Simulation summary

LaPt4In in #216, crystal structure from r2SCAN / hybrid DFT (HSE06) / ρ₀λ figure of merit in the constant-mean-free-path approximation 20.4 ×10⁻¹⁶ Ω m²
Ag2Te2O7 in Imma, r2SCAN structure, axes a < c < b / DFT-PBEsol (remark: it has a gap, or nearly one, in some functional, so may be no metal) / ρλ along the a axis at constant λ 140 ×10⁻¹⁶ Ω m² / product of bulk resistivity and electron mean free path for current along b, with constant mean free path 101 ×10⁻¹⁶ Ω m² / ρ₀λ product along c (constant mean free path approximation) 164 ×10⁻¹⁶ Ω m² / ρλ (constant λ, from direction-averaged σ) 130 ×10⁻¹⁶ Ω m²
HfRhSn in #190, crystal structure from r2SCAN / LAK / ρλ along the a axis at constant λ 85.8 ×10⁻¹⁶ Ω m² / ρ₀λ product along c (constant mean free path approximation) 17.2 ×10⁻¹⁶ Ω m² / ρλ (constant λ, from direction-averaged σ) 36.8 ×10⁻¹⁶ Ω m²
D024 TiNi3, crystal structure from r2SCAN / DFT-PBEsol / ρλ along the a axis at constant λ 59.8 ×10⁻¹⁶ Ω m² / ρ₀λ product along c (constant mean free path approximation) 31.7 ×10⁻¹⁶ Ω m² / ρλ (constant λ, from direction-averaged σ) 46.1 ×10⁻¹⁶ Ω m²
Pd5ZnSe in #123, crystal structure from r2SCAN / DFT (r2SCAN) / ρλ along the a axis at constant λ 34.5 ×10⁻¹⁶ Ω m² / ρ₀λ product along c (constant mean free path approximation) 21.8 ×10⁻¹⁶ Ω m² / ρλ (constant λ, from direction-averaged σ) 28.9 ×10⁻¹⁶ Ω m²
LiBi in P4/mmm, r2SCAN structure / DFT (r2SCAN) / ρλ along the a axis at constant λ 8.41 ×10⁻¹⁶ Ω m² / ρ₀λ product along c (constant mean free path approximation) 16.9 ×10⁻¹⁶ Ω m² / ρλ (constant λ, from direction-averaged σ) 10.1 ×10⁻¹⁶ Ω m²
ZrCu5 in F-43m, r2SCAN structure / DFT (r2SCAN) / ρ₀λ figure of merit in the constant-mean-free-path approximation 11.2 ×10⁻¹⁶ Ω m²
TaSiAs in P4/nmm, r2SCAN structure / DFT-PBEsol / ρλ along the a axis at constant λ 33.4 ×10⁻¹⁶ Ω m² / ρ₀λ product along c (constant mean free path approximation) 26.5 ×10⁻¹⁶ Ω m² / ρλ (constant λ, from direction-averaged σ) 30.8 ×10⁻¹⁶ Ω m²
beta-yttrium trialuminide in #166, crystal structure from r2SCAN / DFT-PBEsol / ρλ along the a axis at constant λ 19.3 ×10⁻¹⁶ Ω m² / ρ₀λ product along c (constant mean free path approximation) 18.0 ×10⁻¹⁶ Ω m² / ρλ (constant λ, from direction-averaged σ) 18.9 ×10⁻¹⁶ Ω m²
Zr2CS MAX phase in P63/mmc, r2SCAN structure / DFT (r2SCAN) / ρλ along the a axis at constant λ 24.3 ×10⁻¹⁶ Ω m² / ρ₀λ product along c (constant mean free path approximation) 49.2 ×10⁻¹⁶ Ω m² / ρλ (constant λ, from direction-averaged σ) 29.3 ×10⁻¹⁶ Ω m²
Cs3Cu8Se6 in #12, r²SCAN geometry, b < c < a setting / hybrid DFT (HSE06) / ρλ (constant λ, from direction-averaged σ) 58.3 ×10⁻¹⁶ Ω m²
Ca5Au3 in #140, crystal structure from r2SCAN / DFT (r2SCAN) / ρλ along the a axis at constant λ 23.0 ×10⁻¹⁶ Ω m² / ρ₀λ product along c (constant mean free path approximation) 25.6 ×10⁻¹⁶ Ω m² / ρλ (constant λ, from direction-averaged σ) 23.8 ×10⁻¹⁶ Ω m²
La2Rh7 in #166, crystal structure from r2SCAN / hybrid DFT (HSE06) / ρλ along the a axis at constant λ 10.8 ×10⁻¹⁶ Ω m² / ρ₀λ product along c (constant mean free path approximation) 21.8 ×10⁻¹⁶ Ω m² / ρλ (constant λ, from direction-averaged σ) 13.0 ×10⁻¹⁶ Ω m²
Li2PtIn in #216 / DFT (r2SCAN) (remark: not checked against measurements) / ρ₀λ figure of merit in the constant-mean-free-path approximation 9.46 ×10⁻¹⁶ Ω m²
hafnium silicon selenide (HfSiSe) in #129, crystal structure from r2SCAN / LAK / ρλ along the a axis at constant λ 22.4 ×10⁻¹⁶ Ω m² / ρ₀λ product along c (constant mean free path approximation) 160 ×10⁻¹⁶ Ω m² / ρλ (constant λ, from direction-averaged σ) 31.4 ×10⁻¹⁶ Ω m²
LiPd in P-6m2, r2SCAN structure / DFT (r2SCAN) / ρλ along the a axis at constant λ 8.97 ×10⁻¹⁶ Ω m² / ρ₀λ product along c (constant mean free path approximation) 34.7 ×10⁻¹⁶ Ω m² / ρλ (constant λ, from direction-averaged σ) 11.9 ×10⁻¹⁶ Ω m²
Cu2HfIn in #225 / DFT (r2SCAN) (remark: not checked against measurements) / ρ₀λ figure of merit in the constant-mean-free-path approximation 12.6 ×10⁻¹⁶ Ω m²
Heusler ScCu2In in Fm-3m, r2SCAN structure / LAK / ρ₀λ figure of merit in the constant-mean-free-path approximation 14.0 ×10⁻¹⁶ Ω m²
Heusler ScPd2Sn, crystal structure from r2SCAN / LAK / ρ₀λ figure of merit in the constant-mean-free-path approximation 13.9 ×10⁻¹⁶ Ω m²
FeB-type hafnium monosilicide / TASK (remark: not checked against measurements) / ρλ along the a axis at constant λ 33.1 ×10⁻¹⁶ Ω m² / product of bulk resistivity and electron mean free path for current along b, with constant mean free path 29.6 ×10⁻¹⁶ Ω m² / ρ₀λ product along c (constant mean free path approximation) 35.4 ×10⁻¹⁶ Ω m² / (ρ₀λ)_avg, average over transport directions, constant mean free path 32.5 ×10⁻¹⁶ Ω m²
sudburyite (palladium antimonide), crystal structure from r2SCAN / r2SCAN + spin-orbit coupling / ρλ along the a axis at constant λ 10.5 ×10⁻¹⁶ Ω m² / ρ₀λ product along c (constant mean free path approximation) 10.6 ×10⁻¹⁶ Ω m² / ρλ (constant λ, from direction-averaged σ) 10.6 ×10⁻¹⁶ Ω m²
BaPd2P4 in #139, crystal structure from r2SCAN / DFT (r2SCAN) / ρλ along the a axis at constant λ 27.9 ×10⁻¹⁶ Ω m² / ρ₀λ product along c (constant mean free path approximation) 38.4 ×10⁻¹⁶ Ω m² / ρλ (constant λ, from direction-averaged σ) 30.7 ×10⁻¹⁶ Ω m²
LaMgRh in #62, structure optimized with r2SCAN, axes chosen so that c > a > b / DFT-PBEsol / ρλ along the a axis at constant λ 29.3 ×10⁻¹⁶ Ω m² / product of bulk resistivity and electron mean free path for current along b, with constant mean free path 19.4 ×10⁻¹⁶ Ω m² / ρ₀λ product along c (constant mean free path approximation) 42.6 ×10⁻¹⁶ Ω m² / ρλ (constant λ, from direction-averaged σ) 27.4 ×10⁻¹⁶ Ω m²
Hf2PdH2 in #139, crystal structure from r2SCAN / DFT-PBEsol / ρλ along the a axis at constant λ 8.22 ×10⁻¹⁶ Ω m² / ρ₀λ product along c (constant mean free path approximation) 8.73 ×10⁻¹⁶ Ω m² / ρλ (constant λ, from direction-averaged σ) 8.38 ×10⁻¹⁶ Ω m²
Ta2Be17 in #166, crystal structure from r2SCAN / hybrid DFT (HSE06) / ρλ along the a axis at constant λ 16.3 ×10⁻¹⁶ Ω m² / ρ₀λ product along c (constant mean free path approximation) 14.4 ×10⁻¹⁶ Ω m² / ρλ (constant λ, from direction-averaged σ) 15.6 ×10⁻¹⁶ Ω m²
cobalt diantimonide (CoSb2) in #58, r2SCAN-optimized geometry with lattice parameters c < a < b / DFT (r2SCAN) / ρλ along the a axis at constant λ 49.4 ×10⁻¹⁶ Ω m² / product of bulk resistivity and electron mean free path for current along b, with constant mean free path 54.4 ×10⁻¹⁶ Ω m² / ρ₀λ product along c (constant mean free path approximation) 13.4 ×10⁻¹⁶ Ω m² / ρλ (constant λ, from direction-averaged σ) 26.4 ×10⁻¹⁶ Ω m²
Rb3Cu8Se6 in C2/m, r2SCAN structure, axes b < c < a / r2SCAN + spin-orbit coupling / ρλ (constant λ, from direction-averaged σ) 57.1 ×10⁻¹⁶ Ω m²
Pt2Ga3 in #164, crystal structure from r2SCAN / r2SCAN + spin-orbit coupling / ρλ along the a axis at constant λ 13.6 ×10⁻¹⁶ Ω m² / ρ₀λ product along c (constant mean free path approximation) 27.6 ×10⁻¹⁶ Ω m² / ρλ (constant λ, from direction-averaged σ) 16.3 ×10⁻¹⁶ Ω m²
L12 TiRh3, crystal structure from r2SCAN / LAK / ρ₀λ figure of merit in the constant-mean-free-path approximation 7.26 ×10⁻¹⁶ Ω m²
Sc2Os5B4 in Pbam, r2SCAN structure, axes c < a < b / LAK / ρλ along the a axis at constant λ 127 ×10⁻¹⁶ Ω m² / product of bulk resistivity and electron mean free path for current along b, with constant mean free path 47.2 ×10⁻¹⁶ Ω m² / ρ₀λ product along c (constant mean free path approximation) 64.6 ×10⁻¹⁶ Ω m² / ρλ (constant λ, from direction-averaged σ) 67.3 ×10⁻¹⁶ Ω m²
YAl2Si2 in P-3m1, r2SCAN structure / DFT-PBEsol / ρλ along the a axis at constant λ 12.5 ×10⁻¹⁶ Ω m² / ρ₀λ product along c (constant mean free path approximation) 86.6 ×10⁻¹⁶ Ω m² / ρλ (constant λ, from direction-averaged σ) 17.4 ×10⁻¹⁶ Ω m²
LaPdAs in #194, crystal structure from r2SCAN / r2SCAN + spin-orbit coupling / ρλ along the a axis at constant λ 106 ×10⁻¹⁶ Ω m² / ρ₀λ product along c (constant mean free path approximation) 397 ×10⁻¹⁶ Ω m² / ρλ (constant λ, from direction-averaged σ) 140 ×10⁻¹⁶ Ω m²